- InZr<sub>2</sub>N (R-3m), (11-20) surface plane, film 6.5 angstroms in thickness: r²SCAN electron work function 3.20 eV
- Al<sub>3</sub>Ni<sub>2</sub>Mn (P4/mmm), (1 1 0) surface plane, film 4.0 angstroms in thickness: LDA electron work function 4.67 eV
- Ga<sub>5</sub>ZnAg<sub>6</sub> (C2/m), (0 1 0) surface plane, film 4.4 angstroms in thickness: LDA electron work function 4.73 eV
- Al<sub>3</sub>Co<sub>2</sub> (I4/mmm), (1 0 1) surface plane, film 8.6 angstroms in thickness: r²SCAN (remark: doubtful) electron work function 4.19 eV
- Pt3Sb2 (Ibam), (110) surface, 11.1 Å film: GGA-PBEsol electron work function 4.54 eV
- Co<sub>2</sub>TiSi, (110)-oriented film, around 8 angstroms thick, outermost cobalt swapped out for rhodium: HSEsol (remark: doubtful) electron work function 4.43 eV
- orthorhombic AlPdY, (0 0 1) surface plane, film 3.8 angstroms in thickness: GGA-PBEsol electron work function 2.90 eV
- AuV<sub>4</sub>C<sub>2</sub>S (P-6m2), (11-20) surface plane, film 4.5 angstroms in thickness: r2SCAN+D3(BJ)-ATM electron work function 4.35 eV
- AlCuCoIr (F-43m), (1 1 0) surface plane, film 6.2 angstroms in thickness: HSE03 electron work function 4.78 eV
- NiIrSe<sub>4</sub> (C2/m), 2D sheet, 1L nanosheet: rVV10 electron work function 5.35 eV
- Au<sub>4</sub>Y<sub>2</sub>Mg<sub>3</sub>, (10-10)-oriented film, thickness ≈ 8 Å, indices referred to the ordered cell, Ag substituted for the outermost Au: HSE electron work function 3.34 eV
- Sn<sub>2</sub>Te<sub>3</sub> (R-3m), 2D sheet, 2-layer-thick film: r2SCAN+rVV10 electron work function 4.90 eV
- Nb<sub>2</sub>ScB<sub>4</sub> (Immm), (0 1 0) surface plane, film 6.7 angstroms in thickness: HSE electron work function 4.28 eV
- In<sub>5</sub>YLa<sub>4</sub> (P4/mmm), (1 1 0) surface plane, film 5.4 angstroms in thickness: HSE electron work function 2.97 eV
- V<sub>2</sub>CS<sub>2</sub> (P-3m1), 2D sheet, 2-layer-thick film: r2SCAN+D3(BJ) electron work function 5.63 eV
- CuTlF<sub>3</sub> (I4/mcm), (1 0 0) surface plane, film 5.9 angstroms in thickness: r2SCAN+rVV10+SOC electron work function 6.16 eV
- NiCu4 (I4/m), (110) surface, 7.9 Å film: r²SCAN electron work function 4.45 eV
- NiPdLaGe<sub>2</sub> (P4/nmm), (1 0 0) surface plane, film 8.4 angstroms in thickness: optB86b-vdW electron work function 4.07 eV
- SrPtSb (P-6m2), (11-20) surface, 6.8 Å film: r2SCAN+SOC electron work function 3.79 eV
- MoZrTi<sub>2</sub>Se<sub>8</sub> (C2/m), 2D sheet, 2-layer-thick film: r²SCAN electron work function 5.59 eV
- Ni<sub>2</sub>Sc<sub>3</sub>Mg (P4/mmm), (1 1 0) surface plane, film 6.7 angstroms in thickness: r²SCAN electron work function 3.48 eV
- Na<sub>6</sub>AsBi (P-6m2), (11-20) surface plane, film 7.9 angstroms in thickness: optPBE-vdW electron work function 3.73 eV
- Sn<sub>2</sub>CuPdLa (P2<sub>1</sub>/m), (0 1 0) surface plane, film 6.7 angstroms in thickness: r2SCAN+SOC electron work function 3.98 eV
- Al<sub>2</sub>PdPt<sub>2</sub>Zr<sub>3</sub>Mg (Amm2), (1 1 0) surface plane, film 6.9 angstroms in thickness: GGA-PBEsol electron work function 3.69 eV